Calculated properties

α-quartz SiO2, defect pair of As incorporated on the Si sublattice and P incorporated on the Si sublattice (As_{Si}–P_{Si}), charge +1, spin 1/2, about C1 symmetry, nucleus: O with 1 Si at 1.64 Å and 1 As at 1.72 Å, 1.72 Å from the atom with the most spin by HSE06 (remark: this charge is never the stable one) -> isotropic ¹⁷O hyperfine coupling a -65.8 MHz, axial ¹⁷O hyperfine coupling b (A∥ = a + 2b) -7.36 MHz, quadrupole coupling eQVzz/h of ¹⁷O -8.30 MHz, field-gradient asymmetry η 0.26, net spin on the atom (in its Voronoi cell) 0.041 electrons, net s spin on the atom (in its PAW sphere) 0.007 electrons